First-principles data

Q: What does transition-state theory on optB88-vdW//r2SCAN+rVV10 (no better than guessing on published processes) give for the initial uptake of dicarbonyl(methylcyclopentadienyl)(nitrosyl)molybdenum with no inhibitor on pristine Mo(110) compared with an amorphous Si₃N₄ surface carrying 4.3 NH₂ and 4.3 NH groups per nm² (under 10 Pa of precursor) (remark: r2SCAN+rVV10 missed its lab check on sticking probabilities; first steps on ideal surfaces, not a film's selectivity; one patch of a glass that a learned potential made; the slab has a lower form; this approach missed its lab check on selectivity; uptake on Mo(110) may be too high)?
A: The log10[uptake rate on Mo(110) / uptake rate on Si₃N₄] at 150 °C is 9.8, the log10[uptake rate on Mo(110) / uptake rate on Si₃N₄] at 250 °C is 9.0 and the log10[uptake rate on Mo(110) / uptake rate on Si₃N₄] at 350 °C is 8.4.